Relaxed structures from a DFT study of these cases:
- N on Si's site with added H near the interface of Si3N4 on Si(001)
- N on Si's site near the interface of Si3N4 on Si(001)

They can include metastable forms and reference structures, such as a clean host or a free molecule. Learned potentials proposed many of the starting structures, and made any amorphous part.

A periodic cell (H18N73Si162, charge -1), relaxed in r2SCAN:
253
Lattice="11.5491 0 0 0 11.5491 0 0.5542 0.4135 28.1478" pbc="T T T"
N 6.847 3.524 0.03
Si 6.566 8.943 0.031
N 11.396 5.032 0.093
N 6.562 10.63 0.123
H 0.083 6.002 0.263
N 4.028 3.951 0.453
N 4.159 0.23 0.563
Si 9.723 0.448 0.789
Si 9.738 8.456 0.94
Si 9.922 4.548 0.983
Si 2.472 3.47 1.137
Si 5.627 3.8 1.212
Si 2.551 11.523 1.228
Si 2.826 7.724 1.332
Si 5.647 11.412 1.404
Si 5.223 7.832 1.548
Si 9.978 2.355 2.217
Si 2.131 5.665 2.351
Si 9.78 6.383 2.375
Si 5.891 5.804 2.513
Si 9.653 10.186 2.471
Si 5.993 1.913 2.572
Si 2.179 9.639 2.579
Si 2.275 1.807 2.696
Si 5.729 9.677 2.929
Si 8.044 2.149 3.719
Si 0.193 6.047 3.712
Si 0.214 2.136 3.792
Si 7.887 6.04 3.775
Si 0.116 9.873 3.776
Si 3.975 5.767 3.894
Si 7.845 9.835 3.947
Si 4.152 1.921 4.055
Si 3.857 9.726 4.227
Si 0.204 4.092 5.119
Si 7.953 4.062 5.117
Si 0.185 0.214 5.207
Si 7.914 0.257 5.227
Si 0.188 7.914 5.158
Si 7.872 7.876 5.247
Si 4.064 3.919 5.303
Si 3.971 7.692 5.332
Si 4.022 0.115 5.5
Si 9.851 4.031 6.524
Si 9.828 0.171 6.614
Si 2.088 4.014 6.576
Si 6.043 4.018 6.556
Si 2.046 7.829 6.634
Si 5.958 7.823 6.616
Si 9.829 7.844 6.568
Si 2.036 0.19 6.707
Si 6.034 0.176 6.689
Si 9.835 2.134 7.949
Si 9.847 5.919 7.939
Si 2.072 2.141 8.01
Si 5.998 2.141 7.982
Si 2.092 5.909 7.981
Si 6.012 5.905 7.969
Si 6 9.747 7.986
Si 2.099 9.752 7.995
Si 9.831 9.757 7.965
Si 4.047 2.139 9.322
Si 7.913 2.148 9.336
Si 0.19 5.899 9.348
Si 4.059 5.913 9.301
Si 7.939 5.902 9.329
Si 4.056 9.755 9.328
Si 11.724 2.136 9.379
Si 0.196 9.732 9.367
Si 7.912 9.734 9.356
Si 4.06 0.167 10.623
Si 7.89 0.186 10.618
Si 4.043 4.044 10.731
Si 0.218 7.791 10.744
Si 4.085 7.805 10.698
Si 7.917 7.79 10.724
Si 0.22 11.704 10.655
Si 7.918 4.041 10.777
Si 11.752 4.045 10.783
Si 9.817 0.202 11.94
Si 2.164 0.186 11.999
Si 5.972 11.716 11.986
Si 2.146 4.042 12.143
Si 5.951 4.064 12.123
Si 2.172 7.756 12.091
Si 5.996 7.753 12.103
Si 9.838 7.776 12.11
Si 9.85 4.029 12.16
Si 2.263 9.779 13.297
Si 6.043 9.758 13.295
Si 9.75 9.846 13.273
Si 9.938 2.029 13.399
Si 2.163 2.074 13.421
Si 5.954 2.079 13.368
Si 2.199 5.912 13.638
Si 9.812 5.926 13.61
Si 5.88 5.91 13.66
Si 11.748 9.496 14.315
Si 7.937 1.977 14.584
Si 4.18 9.632 14.66
Si 7.919 9.747 14.712
Si 0.295 1.843 14.803
Si 4.074 2.135 14.803
Si 7.847 5.839 14.985
Si 11.781 5.938 14.954
Si 4.007 5.96 15.271
Si 3.98 11.628 15.878
Si 7.967 11.7 16.018
Si 7.9 3.704 16.124
Si 11.704 3.8 16.051
Si 11.781 8.089 16.096
Si 7.808 7.895 16.181
N 2.263 11.345 16.187
Si 3.992 3.736 16.599
Si 3.865 8.102 16.665
Si 2.034 9.721 16.88
Si 0.9 0.45 17.208
Si 9.84 3.104 17.323
H 9.713 9.842 17.276
Si 9.883 0.581 17.422
Si 9.775 8.339 17.362
Si 5.998 11.662 17.394
Si 5.992 8.535 17.582
Si 6.171 3.185 17.662
Si 1.738 3.352 17.698
N 3.321 7.338 18.244
N 1.211 10.526 18.175
H 0.603 7.607 18.34
N 6.144 10.149 18.258
N 1.25 1.747 18.369
N 6.256 1.518 18.467
N 9.835 4.009 18.89
N 1.352 4.57 18.922
N 5.976 7.374 18.888
N 6.685 4.279 18.97
H 6.906 10.164 18.952
Si 1.86 7.576 19.086
H 6.843 7.013 19.261
Si 4.474 6.772 19.403
N 4.116 5.072 19.451
Si 9.857 11.099 19.614
Si 8.258 4.028 19.68
Si 9.748 8.671 19.733
Si 11.362 4.307 19.759
Si 1.122 10.209 19.837
Si 0.666 1.412 20.046
N 11.021 9.797 20.021
N 2.187 8.966 20.131
Si 6.424 1.655 20.219
Si 5.422 4.265 20.218
Si 2.503 5.033 20.166
N 8.585 10.022 20.165
N 10.582 0.879 20.376
H 9.94 1.666 20.416
N 1.834 6.578 20.477
N 7.847 2.573 20.632
N 5.124 2.686 20.719
N 0.48 2.968 20.656
N 1.546 11.619 20.803
H 3.942 10.249 20.902
N 9.131 7.697 21.032
N 8.398 5.005 21.108
N 4.25 7.186 21.17
H 5.988 8.586 21.192
N 10.985 5.131 21.28
Si 2.678 7.859 21.332
N 6.005 0.554 21.53
N 5.775 5.064 21.721
H 6.539 5.728 21.702
Si 9.573 6.129 21.708
Si 8.23 9.164 21.651
N 2.995 4.513 21.775
N 6.518 9.177 21.833
N 3.952 10.469 21.901
Si 11.244 3.528 22.042
Si 8.289 3.556 22.012
Si 4.895 1.796 22.166
Si 4.276 5.74 22.198
Si 2.62 11.563 22.197
N 3.171 1.648 22.343
Si 5.657 10.587 22.315
N 9.794 2.808 22.413
H 11.453 8.799 22.409
Si 2.492 3.184 22.781
H 10.989 11.597 22.789
N 2.339 8.19 22.917
N 11.24 7.972 22.958
N 0.82 3.078 23.208
N 8.911 9.516 23.256
N 9.291 6.381 23.45
N 7.972 3.783 23.731
N 5.436 2.042 23.824
Si 1.09 7.476 23.784
Si 9.789 8.064 23.822
N 2.078 10.911 23.769
N 10.868 11.519 23.801
N 8.219 0.945 23.866
Si 9.112 2.412 23.921
N 4.199 6.008 23.909
N 1.358 5.845 24.038
N 6.031 10.846 24.021
H 4.389 7.932 24.216
Si 2.642 9.303 24.187
Si 9.209 11.07 24.174
N 3.088 3.581 24.328
Si 6.584 0.895 24.453
Si 8.377 5.299 24.495
H 0.577 5.351 24.459
N 4.258 8.856 24.623
Si 2.808 5.25 24.722
Si 11.991 2.776 24.826
Si 0.782 11.569 24.753
N 7.037 6.293 24.89
Si 4.449 2.821 25.048
Si 5.474 5.667 25.005
N 10.289 2.512 25.085
N 1.387 8.474 25.187
Si 5.517 9.775 25.269
N 1.286 1.511 25.526
N 10.104 8.396 25.535
N 5.219 4.163 25.777
N 11.945 4.125 25.878
N 8.81 10.835 25.858
N 9.102 4.867 26.029
N 11.902 10.722 26.124
N 6.577 1.016 26.199
Si 11.68 9.04 26.2
N 3.919 1.749 26.3
Si 10.317 3.728 26.256
N 6.978 8.836 26.28
Si 8.823 9.219 26.341
Si 6.765 7.075 26.443
N 2.799 5.365 26.47
N 4.735 10.581 26.523
N 5.178 6.544 26.563
Si 2.3 1.729 26.929
Si 5.029 0.644 26.987
H 3.995 10.062 26.976
Si 8.003 11.935 27.032
Si 1.41 4.595 27.145
Si 4.427 5.084 27.058
H 10.314 3.262 27.642
Si 8.573 5.075 27.691
N 7.78 6.575 27.693
Si 12.007 11.067 27.803
N 9.038 1.327 27.901
N 2.05 3.197 27.924
N 11.621 9.232 27.984
N 2.041 11.89 27.984
H 7.74 2.97 28.123
H 8.376 7.304 28.076
H 2.996 8.32 28.05
N 8.851 8.99 28.051

A periodic cell (H18N73Si162, charge +1), relaxed in r2SCAN:
253
Lattice="11.5491 0 0 0 11.5491 0 0.5542 0.4135 28.1478" pbc="T T T"
N 6.839 3.53 0.015
Si 6.552 8.958 0.044
N 11.385 5.026 0.064
N 6.542 10.647 0.112
H 0.072 6 0.215
N 4.024 3.942 0.444
N 4.152 0.246 0.564
Si 9.71 0.463 0.786
Si 9.923 4.552 0.976
Si 9.72 8.469 0.962
Si 2.467 3.465 1.128
Si 5.625 3.803 1.204
Si 2.545 11.53 1.23
Si 2.829 7.724 1.338
Si 5.641 11.427 1.405
Si 5.222 7.834 1.554
Si 9.981 2.367 2.217
Si 2.143 5.662 2.352
Si 9.789 6.385 2.376
Si 5.901 5.805 2.51
Si 9.655 10.202 2.483
Si 6.002 1.926 2.572
Si 2.187 9.64 2.584
Si 2.283 1.814 2.7
Si 5.738 9.686 2.926
Si 8.052 2.164 3.725
Si 0.21 6.048 3.707
Si 0.223 2.143 3.79
Si 7.896 6.043 3.776
Si 0.124 9.868 3.781
Si 3.994 5.764 3.901
Si 7.851 9.845 3.954
Si 4.167 1.931 4.058
Si 3.873 9.724 4.232
Si 0.231 4.101 5.119
Si 7.969 4.075 5.131
Si 0.206 0.217 5.197
Si 7.932 0.268 5.225
Si 0.213 7.902 5.165
Si 7.894 7.881 5.247
Si 4.098 3.923 5.321
Si 4.005 7.688 5.341
Si 4.047 0.118 5.495
Si 9.882 4.045 6.523
Si 9.853 0.174 6.6
Si 2.117 4.022 6.582
Si 6.074 4.025 6.595
Si 2.08 7.824 6.641
Si 5.996 7.825 6.634
Si 9.85 7.829 6.569
Si 2.06 0.193 6.693
Si 6.059 0.182 6.688
Si 9.875 2.141 7.924
Si 9.88 9.755 7.938
Si 2.106 2.138 7.999
Si 6.044 2.128 8.005
Si 2.139 5.909 8.001
Si 6.063 5.92 8.017
Si 9.869 5.913 7.968
Si 2.135 9.76 7.983
Si 6.04 9.759 7.99
Si 4.075 2.131 9.318
Si 7.988 2.11 9.339
Si 4.108 5.947 9.342
Si 7.978 9.712 9.327
Si 4.086 9.776 9.321
Si 0.204 2.148 9.355
Si 0.23 5.942 9.357
Si 7.982 5.853 9.412
Si 0.235 9.758 9.354
Si 0.266 0.184 10.642
Si 4.109 0.171 10.638
Si 8.048 11.69 10.606
Si 4.126 4.033 10.718
Si 0.233 4.062 10.741
Si 7.997 7.801 10.729
Si 4.091 7.866 10.734
Si 0.259 7.845 10.756
Si 7.945 3.925 10.86
Si 6.109 11.641 11.878
Si 2.184 0.247 12.001
Si 2.201 4.18 12.04
Si 9.937 11.663 12.03
Si 6.049 7.728 12.056
Si 9.901 7.848 12.137
Si 5.946 3.848 12.234
Si 9.935 3.982 12.184
Si 2.176 7.944 12.16
Si 6.189 9.744 13.216
Si 2.257 2.239 13.271
Si 10.072 1.969 13.448
Si 6.079 1.754 13.507
Si 5.94 5.836 13.528
Si 9.79 5.935 13.521
Si 9.989 9.806 13.477
Si 2.137 9.961 13.452
Si 2.162 6.005 13.555
Si 4.26 10.062 14.441
Si 8.102 1.919 14.625
Si 8.025 9.763 14.733
Si 0.52 2.088 14.779
Si 11.72 6.04 14.849
Si 7.838 5.858 14.907
Si 4.063 6.003 15.005
Si 11.828 9.985 15.003
Si 4.948 0.581 15.368
Si 3.117 1.947 15.425
N 1.596 1.156 15.934
Si 4.155 8.294 15.913
Si 7.835 3.745 16.036
Si 11.587 3.993 16.031
Si 8.383 11.694 16.1
Si 7.801 7.872 16.151
Si 11.802 7.966 16.206
Si 3.967 3.962 16.539
Si 0.975 11.466 16.996
H 9.63 9.77 17.21
Si 9.716 3.299 17.326
Si 2.305 8.639 17.253
Si 6.366 11.785 17.285
Si 1.825 4.304 17.441
Si 9.736 8.274 17.354
Si 5.912 8.595 17.409
Si 6.149 3.269 17.637
Si 9.872 0.918 17.809
N 1.826 10.244 17.95
N 6.06 10.234 18.047
N 11.647 0.773 18.291
N 6.283 1.607 18.409
N 2.766 7.44 18.454
N 5.633 7.501 18.729
N 9.697 4.219 18.843
N 6.59 4.385 18.94
H 11.593 7.267 18.872
H 6.613 10.165 18.91
N 1.262 4.632 19.009
H 6.462 7.05 19.101
N 3.964 5.168 19.434
Si 4.175 6.9 19.369
Si 1.367 7.431 19.491
N 10.977 9.874 19.587
Si 1.138 10.219 19.623
Si 8.152 4.143 19.696
Si 11.213 4.277 19.724
Si 9.714 8.657 19.668
Si 9.706 11.098 19.737
Si 11.832 1.148 20.077
Si 6.383 1.71 20.185
Si 5.305 4.327 20.174
N 8.534 9.933 20.169
Si 2.435 5.026 20.302
N 11.774 2.807 20.448
N 1.74 8.871 20.387
N 7.776 2.661 20.603
N 1.528 11.602 20.645
N 5.058 2.716 20.656
N 1.719 6.475 20.813
H 3.984 10.346 20.791
N 10.384 0.594 20.869
N 9.202 7.694 21.032
N 8.349 5.059 21.142
N 4.155 7.236 21.15
H 9.806 1.364 21.213
H 5.93 8.538 21.244
N 10.941 5.044 21.264
N 5.958 0.562 21.462
Si 2.597 7.878 21.468
H 6.511 5.749 21.627
N 5.72 5.117 21.653
Si 9.583 6.125 21.731
Si 8.214 9.107 21.672
N 3.03 4.427 21.795
N 6.49 9.156 21.832
N 3.916 10.436 21.807
Si 11.191 3.432 21.963
Si 8.238 3.588 22.017
Si 4.848 1.797 22.12
Si 2.568 11.513 22.134
Si 4.25 5.768 22.203
N 3.132 1.598 22.302
Si 5.627 10.582 22.289
N 9.724 2.787 22.394
H 11.517 8.833 22.509
Si 2.479 3.12 22.796
H 10.934 11.555 22.791
N 11.265 7.986 23.009
N 0.787 3.002 23.118
N 2.375 8.155 23.056
N 8.895 9.497 23.258
N 9.308 6.383 23.461
N 7.944 3.797 23.732
N 2.038 10.879 23.731
N 8.186 0.939 23.848
N 5.402 2.045 23.778
Si 9.799 8.069 23.848
N 10.838 11.499 23.81
Si 9.065 2.41 23.923
N 4.189 5.985 23.903
Si 1.087 7.462 23.872
N 1.344 5.819 24.038
N 5.993 10.853 23.991
H 4.378 7.945 24.242
Si 9.184 11.065 24.179
N 3.043 3.546 24.335
Si 2.629 9.302 24.278
Si 6.549 0.899 24.432
H 0.567 5.314 24.457
Si 8.373 5.31 24.504
Si 2.795 5.225 24.722
N 4.259 8.862 24.662
Si 0.756 11.553 24.746
Si 11.973 2.756 24.781
N 7.029 6.302 24.878
Si 4.429 2.808 25.037
Si 5.472 5.659 25.002
N 10.27 2.517 25.052
N 1.382 8.458 25.275
Si 5.524 9.786 25.279
N 1.272 1.5 25.496
N 10.089 8.403 25.558
N 11.947 4.101 25.841
N 5.203 4.151 25.755
N 8.784 10.839 25.857
N 9.103 4.866 26.024
N 11.894 10.723 26.133
N 6.558 1.027 26.176
Si 10.317 3.723 26.238
Si 11.657 9.046 26.246
N 3.902 1.741 26.287
N 6.966 8.844 26.278
Si 6.754 7.081 26.44
Si 8.805 9.227 26.357
N 2.793 5.351 26.46
N 4.729 10.594 26.521
N 5.173 6.529 26.553
Si 2.283 1.722 26.916
Si 7.985 0.4 27.025
Si 5.019 0.653 26.989
H 4.02 10.056 27
Si 1.4 4.579 27.126
Si 4.421 5.071 27.051
H 10.324 3.258 27.624
Si 8.571 5.079 27.688
N 7.782 6.582 27.679
Si 11.994 11.081 27.812
N 9.026 1.336 27.893
N 2.039 3.19 27.914
N 11.602 9.252 28.013
N 2.03 11.893 27.985
H 7.735 2.976 28.112
H 8.365 7.313 28.076
H 2.999 8.319 28.055
N 8.835 9.005 28.066

A periodic cell (H18N73Si162, net moment 1 μB), relaxed in r2SCAN:
253
Lattice="11.5491 0 0 0 11.5491 0 0.5542 0.4135 28.1478" pbc="T T T"
N 6.859 3.545 0.01
Si 6.555 8.969 0.041
N 11.395 5.054 0.111
N 6.538 10.655 0.112
H 0.1 6.016 0.301
N 4.036 3.942 0.454
N 4.147 0.245 0.571
Si 9.71 0.461 0.804
Si 9.913 4.573 0.983
Si 9.719 8.478 0.959
Si 2.483 3.463 1.147
Si 5.641 3.797 1.2
Si 2.543 11.518 1.235
Si 2.829 7.707 1.327
Si 5.636 11.42 1.408
Si 5.224 7.823 1.54
Si 9.979 2.362 2.216
Si 2.144 5.645 2.348
Si 9.784 6.392 2.381
Si 5.902 5.793 2.499
Si 9.652 10.188 2.497
Si 6.007 1.909 2.563
Si 2.183 9.615 2.579
Si 2.282 1.793 2.702
Si 5.731 9.666 2.921
Si 8.056 2.118 3.714
Si 0.205 6.011 3.699
Si 0.218 2.103 3.786
Si 7.895 6.005 3.761
Si 0.121 9.825 3.784
Si 3.994 5.727 3.886
Si 4.169 1.883 4.047
Si 7.842 9.797 3.954
Si 3.868 9.679 4.229
Si 7.969 4.028 5.102
Si 0.223 4.055 5.106
Si 0.199 0.172 5.197
Si 7.926 0.22 5.218
Si 7.885 7.82 5.237
Si 0.207 7.851 5.161
Si 4.088 3.874 5.292
Si 3.998 7.636 5.332
Si 4.046 11.62 5.49
Si 6.069 3.956 6.542
Si 9.871 3.98 6.501
Si 9.841 0.108 6.597
Si 2.11 3.955 6.557
Si 5.992 7.729 6.62
Si 2.073 7.751 6.631
Si 9.837 7.755 6.556
Si 2.057 0.13 6.689
Si 6.056 0.117 6.684
Si 9.857 2.082 7.911
Si 6.055 9.664 7.949
Si 9.864 9.672 7.923
Si 2.098 2.079 7.985
Si 6.039 2.086 7.973
Si 2.123 5.824 7.983
Si 6.036 5.803 7.993
Si 9.843 5.831 7.95
Si 2.132 9.682 7.966
Si 0.19 2.073 9.333
Si 4.08 2.068 9.287
Si 7.965 2.067 9.325
Si 0.207 5.836 9.326
Si 4.084 5.798 9.328
Si 4.111 9.642 9.263
Si 7.966 9.617 9.321
Si 0.221 9.656 9.325
Si 7.946 5.735 9.382
Si 4.191 11.609 10.504
Si 0.256 11.638 10.588
Si 8.028 11.632 10.551
Si 11.736 3.973 10.737
Si 0.245 7.726 10.716
Si 4.111 7.719 10.676
Si 7.947 7.664 10.691
Si 4.05 3.914 10.774
Si 7.918 3.853 10.897
Si 2.275 11.617 11.793
Si 6.114 11.561 11.855
Si 9.903 11.628 11.962
Si 2.092 3.978 12.117
Si 6.025 7.595 12.064
Si 2.205 7.712 12.067
Si 9.855 7.666 12.055
Si 9.926 3.899 12.227
Si 5.894 3.783 12.265
Si 2.119 1.909 13.202
Si 6.177 9.639 13.169
Si 9.882 9.665 13.244
Si 2.234 9.766 13.197
Si 6.013 1.68 13.489
Si 10.058 1.892 13.498
Si 5.891 5.748 13.628
Si 2.138 5.868 13.598
Si 9.825 5.856 13.591
Si 4.253 9.967 14.383
Si 11.82 10.007 14.474
Si 0.451 0.907 14.556
Si 8.036 1.876 14.587
Si 8.018 9.678 14.661
Si 7.849 5.774 14.953
Si 11.755 6.075 14.97
Si 3.978 5.896 15.137
Si 4.862 0.507 15.336
Si 3.036 1.88 15.353
N 1.542 1.082 15.947
Si 4.098 8.29 15.944
Si 8.268 11.622 16.011
Si 7.862 3.649 16.081
Si 11.669 3.987 16.125
Si 7.817 7.833 16.149
Si 11.823 8.242 16.159
Si 3.809 3.751 16.677
H 9.523 9.853 17.229
Si 9.813 3.15 17.304
Si 9.744 8.369 17.343
Si 2.287 8.889 17.314
Si 6.308 11.743 17.273
Si 1.018 0.435 17.441
Si 10.065 0.675 17.405
Si 5.906 8.567 17.393
Si 6.108 3.206 17.617
Si 1.662 3.394 17.81
N 6.021 10.197 18.05
N 1.786 10.498 18.097
N 6.286 1.554 18.419
N 2.784 7.614 18.465
N 1.264 1.771 18.557
N 5.648 7.484 18.727
H 11.623 7.383 18.835
N 9.763 4.045 18.882
N 6.591 4.353 18.905
H 6.584 10.148 18.907
N 1.243 4.646 18.986
H 6.433 6.883 18.954
N 3.959 5.213 19.415
Si 4.162 6.948 19.367
Si 1.387 7.505 19.483
N 11.066 9.961 19.633
Si 9.873 11.239 19.56
Si 8.168 4.11 19.656
Si 9.762 8.793 19.655
Si 11.258 4.344 19.801
Si 1.192 10.294 19.783
Si 5.302 4.357 20.14
N 8.65 10.14 20.145
Si 0.634 1.475 20.187
Si 6.374 1.727 20.188
Si 2.412 5.034 20.257
N 10.557 0.916 20.495
N 1.761 8.908 20.464
N 5.044 2.748 20.645
N 7.769 2.675 20.622
H 9.924 1.686 20.693
N 0.428 3.047 20.727
N 1.724 6.503 20.777
N 1.543 11.653 20.831
H 3.957 10.352 20.88
N 9.199 7.822 20.996
N 8.331 5.11 21.069
H 6.02 8.658 21.145
N 4.161 7.264 21.165
N 10.898 5.193 21.297
N 5.949 0.62 21.492
Si 2.599 7.866 21.498
N 5.724 5.137 21.633
H 6.485 5.802 21.578
Si 8.269 9.269 21.618
Si 9.518 6.225 21.683
N 3.022 4.481 21.797
N 6.547 9.27 21.768
N 3.939 10.479 21.893
Si 8.229 3.661 21.997
Si 4.845 1.863 22.133
Si 11.193 3.626 22.101
Si 4.251 5.781 22.194
Si 2.608 11.562 22.242
Si 5.65 10.643 22.3
N 3.131 1.664 22.363
N 9.731 2.892 22.398
H 11.546 8.861 22.496
Si 2.459 3.197 22.825
H 10.982 11.657 22.8
N 11.272 8.041 23.027
N 2.381 8.164 23.088
N 0.78 3.131 23.242
N 8.921 9.596 23.235
N 9.244 6.48 23.418
N 7.926 3.874 23.718
N 5.41 2.088 23.799
Si 9.786 8.143 23.821
N 2.071 10.91 23.816
N 10.86 11.579 23.812
N 8.193 1.006 23.854
Si 9.057 2.488 23.91
N 4.192 6.013 23.907
Si 1.079 7.497 23.9
N 6.02 10.888 24.006
N 1.33 5.856 24.096
H 4.41 7.977 24.226
Si 9.197 11.137 24.175
Si 2.645 9.315 24.309
Si 6.559 0.943 24.442
N 3.058 3.596 24.361
Si 8.354 5.387 24.482
H 0.571 5.356 24.554
Si 2.8 5.267 24.747
N 4.279 8.878 24.678
Si 0.762 11.592 24.778
Si 11.953 2.796 24.855
N 7.008 6.359 24.888
Si 5.463 5.694 25.014
N 10.241 2.571 25.071
Si 4.435 2.847 25.054
N 1.385 8.489 25.304
Si 5.536 9.819 25.281
N 1.26 1.534 25.543
N 10.079 8.441 25.544
N 5.215 4.186 25.777
N 8.782 10.879 25.849
N 11.92 4.132 25.921
N 9.094 4.949 26.007
N 11.856 10.755 26.146
N 6.56 1.06 26.19
Si 11.646 9.074 26.249
N 3.904 1.774 26.305
Si 10.276 3.78 26.25
N 6.967 8.877 26.283
Si 8.803 9.265 26.348
N 2.794 5.373 26.492
Si 6.742 7.116 26.451
N 4.727 10.624 26.515
N 5.165 6.56 26.577
Si 2.288 1.746 26.942
Si 7.983 0.42 27.031
Si 5.019 0.678 26.995
H 4.028 10.078 27.001
Si 4.426 5.094 27.07
Si 1.404 4.606 27.172
H 10.197 3.283 27.622
Si 8.567 5.12 27.682
N 7.763 6.614 27.696
Si 11.988 11.094 27.825
N 9.025 1.336 27.917
N 2.044 3.206 27.944
H 2.992 8.299 28.047
N 11.603 9.263 28.017
N 2.029 11.9 27.991
H 7.768 2.995 28.104
H 8.365 7.341 28.073
N 8.84 9.028 28.058
